First-principles data

Ta4FeCu3 (P4/mmm) by DFT (r2SCAN) → heat of formation 0.2 eV per atom
tetragonal Ce2 Fe1 N1 Ni1 (P4/mmm, tetragonal) by hybrid DFT (HSE06) → heat of formation -0.3 eV per atom
tetragonal Ge1 La1 Mn1 (P4/nmm, tetragonal), -1% axial strain in the [001] direction by PET-OMat-S (machine-learned potential) → cell volume per atom 22 Å³ per atom
CoCu5Pd3 (Imm2), at 5 GPa by DFT (r2SCAN) → DOS within ~0.2 eV of E$_{F}$ 0.437 states/eV per atom, spin polarization around the Fermi energy -31.30 %, highest spin moment of any atom 2.131 μB
orthorhombic ordered YSc$_{0.5}$Ga$_{0.5}$N$_{2}$ (Pmmm, orthorhombic) by hybrid DFT (HSE06) → computed electronic band gap 1.5 eV
rhombohedral Au1 Mg4 Pd1 Pt2 (R$\bar{3}$m, rhombohedral) by DFT (r2SCAN) → cell volume per atom 16 Å³ per atom
tetragonal Ca1 O4 Ru1 (I4$_{1}$/a, tetragonal) by SevenNet-0 (machine-learned potential) (remark: not the ground state) → G$_{H}$ 33.95 GPa, VRH-averaged elastic modulus E 88.96 GPa, elastic stiffness c11 124.3 GPa, elastic stiffness c12 59.12 GPa, elastic stiffness c13 55.00 GPa, elastic stiffness c33 116.8 GPa
C15 ZrFe2 (Fd-3m) by r2SCAN+SOC → computed electronic band gap 0.0 eV
Ta3W3Ru2 (Immm) by MACE-MPA-0 (machine-learned potential) → heat of formation -0.1 eV per atom
monoclinic Mo1 Se1 Te1 (C2/m, monoclinic) by hybrid DFT (HSE06) (remark: doubtful: it includes the strain energy of another functional's geometry) → heat of formation -0.2 eV per atom
tetragonal Pt3 Sb4 Sr2 Zr1 (P$\bar{4}$m2, tetragonal), (001) biaxial strain, ε = +2.4% by TM → cell volume per atom 24 Å³ per atom
hexagonal In3 Mn2 Y3 (P$\bar{6}$2m, hexagonal) by WC → DOS within ~0.2 eV of E$_{F}$ 1.087 states/eV per atom, spin polarization around the Fermi energy -30.77 %, highest spin moment of any atom 3.314 μB
monoclinic Nb2 O7 Sn2 (C2/m, monoclinic) by optB88-vdW → hole effective mass (harmonic mean over directions) 0.762 mₑ
wurtzite AlAs (P63mc), +1% uniaxial strain along [0001] by PBEsol+D3 → conduction-band effective mass 0.29 mₑ [experimental value: unstrained AlAs (F-43m): electron mass 0.71 m_e (low temperature)]
rhombohedral ordered Mg$_{0.25}$Cd$_{0.75}$S$_{0.5}$Se$_{0.5}$ (R3m, rhombohedral) by hybrid DFT (HSE06) → computed E$_{g}$ (direct) 1.849 eV
monoclinic Pt1 S4 Zr1 (P2/m, monoclinic) by r2SCAN+D3(BJ) → minimum first-shell coordination distance d$_{min}$ of Pt 2.418 Å, first-shell Pt bond distance (max.) 2.436 Å
monoclinic Cl2 Ni1 O1 Pt1 (C2/c, monoclinic) by hybrid DFT (HSE06) → computed electronic band gap 2.6 eV
trigonal As6 Bi1 K3 Se12 (P$\bar{3}$, trigonal), +1% axial strain in the [1$\bar{1}$00] direction by DFT-PBEsol → conduction-band effective mass 0.30 mₑ
rhombohedral Al1 B2 La1 O6 (R$\bar{3}$, rhombohedral) by DFT (r2SCAN) → computed E$_{g}$ (direct) 5.423 eV
tetragonal Pt2 Ta5 V1 (P$\bar{4}$m2, tetragonal), ferromagnetic configuration by TM → magnetic moment per atom 0.1 Bohr magnetons per atom
Li2Al2SeS3 (Fmm2, No. 42), P1 ordered phase, 67% dissimilar pairs by hybrid DFT (HSE06) → ΔE vs. C2 order 22.76 meV/atom
Ca3CoO (Pm-3m), spins 120° spiral by hybrid DFT (HSE06) → computed electronic band gap 0.0 eV
orthorhombic Al4 Co2 Cu1 Ni1 (Amm2, orthorhombic) by DFT (r2SCAN) → unit cell dimension a 4.080 Å, cell parameter along the b axis 5.623 Å, cell length c 8.212 Å, crystal density 6.135 g cm⁻³, average nearest-neighbour interatomic distance 2.442 Å
CoSb2-type iridium pernitride by HSEsol → computed E$_{g}$ (direct) 1.747 eV
AuAg (Pm-3m) by DFT-PBEsol → DOS within ~0.2 eV of E$_{F}$ 0.292 states/eV per atom, energy relative to the I41/amd phase 53.25 meV/atom
triclinic C$_{14}$N$_{2}$H$_{6}$SeO (P1, triclinic) by r2SCAN+D3(BJ) (remark: doubtful) → hole effective mass (harmonic mean over directions) 0.497 mₑ
monoclinic Cu1 Ga2 Li1 S2 Se2 (C2, monoclinic) by DFT (r2SCAN) → computed electronic band gap 1.7 eV
monoclinic O4 Pt1 Sn1 (P2/m, monoclinic) by MS-B86bl → heat of formation -0.9 eV per atom
TeO3 (R-3c), +4.5% shear strain between [1-100] and [11-20] by r2SCAN-L → computed E$_{g}$ (direct) 1.672 eV
tetragonal Co5 Ir1 (P4/mmm, tetragonal), under biaxial strain of -1.5% in the (001) plane, other dimensions fixed by MACE-MPA-0 (machine-learned potential) → E(ε) − E(0) 8.469 meV/atom, half-trace of the in-plane stress tensor (compression negative) -8.115 GPa
rhombohedral Al4 Mo1 Pt2 (R$\bar{3}$m, rhombohedral) by DFT-PBEsol → K$_{0}$ 169 GPa
C2H5F6N2As (P21/c) by r2SCAN+D3(BJ) → average nearest-neighbor distance at the 6-coordinate As site 1.740 Å